Simulation summary

HISS run on Mg2Y2Rh4SnSi3 (P1) finished: calculated band gap E_g = 0.0 eV